First-principles data

r²SCAN predicts that the (10-10) surface of 8H-SiC (space group P63mc) (ending in half a plane of Si2C2 over Si3C3) has a surface energy of 3.7 J/m2. In the lab, SiC (hexagonal, P63mc) shows a mean surface energy of 3 J/m². HSE06 predicts that the W-H pair (W_In–H_i) in monoclinic IGZO (space group P2/m, #10) (chemically ordered alloy) (remark: at or just beyond a band edge in HSE06) has a transition level above valence band (+2/+1) of 3.10 eV and a transition level below conduction band (+2/+1) of -0.12 eV. r²SCAN predicts that a random alloy of La0.25Sr0.75Pd2Ge2 (space group I4/mmm) has a mixing energy of 4.0 meV/atom, an interaction parameter of 0.106 eV per shared site, a density of 7.70 g/cm³ and a volume above Vegard's law of -0.1 %. r²SCAN predicts that cubic Ba4Au3Si20 (111) (space group Pm-3n, #223) (Si-terminated, with Ba and 3 Si beneath and, on the other side, Si-terminated, with 3 Si beneath) has a mean surface energy of 0.87 J/m² and a mean tensile surface stress averaged over directions of 0.2 N/m. PBE0 gives In on Sn's site next to N on O's site in rutile SnO2 (space group P42/mnm) (remark: at or just beyond a band edge in HSE06) a transition level above valence band (-1/-2) of 3.55 eV and a transition level below conduction band (-1/-2) of 0.01 eV. HSE06 gives the (110) surface of BaGa2O3S (space group Imm2) (ending in O over O and BaGa2, from the bulk band edges) an electron affinity of 2.8 eV. HSE06 gives rhombohedral GaCr(BO3)2 (11-20) (space group R-3, #148) (O-terminated, with 2 O beneath, from the bulk band edges) an ionization energy of 8.5 eV. r²SCAN predicts that the (110) surface of beta-Sn (space group I41/amd) (ending in Sn over Sn) has a surface energy of 0.6 J/m2. In the lab, Sn (I41/amd) shows a mean surface energy of 0.68 J/m² (solid at melting point). r²SCAN predicts that the (100) surface of MnNb2Se4 (space group C2/m) (ending in half a plane of Mn over Se) has an outer atoms move out from slab middle (Mn) of -0.47 Å. r²SCAN with HSE06 band edges predicts that interstitial H in Na3Cd2AsO6 (space group C2/m) (remark: further charges may be stable) has a unpaired electrons (charge +1) of 0.00 and a unpaired electrons (charge 0) of 1. r²SCAN with HSE06 band edges gives antisite Mg on the Y sublattice (Mg_Y) in spinel Y2MgS4 a zero phonon line (electron capture at charge 0) of 2.13 eV, a relaxation energy (electron capture at charge 0) of 0.78 eV, a mean phonon energy (electron capture at charge 0) of 26 meV, a lower bound on the Huang Rhys factor (electron capture at charge 0) of 30.5, a classical barrier to nonradiative capture (electron capture at charge 0) of 0.58 eV and an emission peak if radiative (electron capture at charge 0) of 1.35 eV. HSE06 predicts that a random alloy of AgAlTe0.208S1.792 (space group I-42d) has a computed band gap with spin-orbit coupling of 2.54 eV.